Computed values

harmonic transition-state theory on r²SCAN+rVV10//rev-vdW-DF2 gives (CH3)2NNH2* → CH3N(CH2)NH2* + H* on EtCp-precovered Ru(0001) (1.9 EtCp/nm²) (1.59 nm² cell) (remark: the same calculation in rev-vdW-DF2 missed its lab check on clean surfaces' barriers; any barrier to entering the layer is left out; may be too fast, as any rise to the separated fragments isn't counted) a decadic logarithm of the reactive sticking coefficient at 300 °C in the absence of blocking by the layer of -0.2.
harmonic transition-state theory on rev-vdW-DF2 predicts that the reaction BH3* → BH2* + H* on Rh(111) precovered with 23.8 B per nm² (1.01 nm² cell) (remark: this method missed its lab check on clean surfaces' barriers; the layer has a lower arrangement that the search missed; the surface itself rearranges; counts from the reactant's rearranged layer; the top may be too high, as its layer is in a higher form than the reactant's) has a common logarithm of the reaction probability per molecule striking the surface from the gas at 300 °C of 0.0.
harmonic transition-state theory on rev-vdW-DF2 predicts that MoCl4* → MoCl3* + Cl* on Mo(110) precovered with 5.3 Cl/nm² (1.12 nm² cell) (remark: this method missed its lab check on clean surfaces' barriers; the layer rearranges into a higher form than its reference, and a lower one may exist; may be too fast, as any rise to the separated fragments isn't counted; further bonds break past the saddle) has a decadic logarithm of the reactive sticking coefficient at 300 °C in the absence of blocking by the layer of 0.0.
harmonic transition-state theory on optB88-vdW//rev-vdW-DF2 gives the reaction CuCl* → Cu* + Cl* on Al-terminated θ-CuAl2(001) precovered with 6.8 CH3 per nm² (1.46 nm² cell) (remark: the same calculation in rev-vdW-DF2 missed its lab check on clean surfaces' barriers; the saddle has no imaginary mode on a rigid slab; the surface itself rearranges; the layer rearranges into a higher form than its reference, and a lower one may exist) a decadic logarithm of the reactive sticking coefficient at 300 °C in the absence of blocking by the layer of 0.0.
harmonic transition-state theory on RPBE//rev-vdW-DF2 predicts that NH3(ads) → NH2(ads) + H(ads) on acetylacetonate-covered Ir(111) (1.9 ligands/nm²) (1.61 nm² cell, acac: acetylacetonate) (remark: any barrier to entering the layer is left out) has a decadic logarithm of the reactive sticking coefficient at 300 °C in the absence of blocking by the layer of -9.0.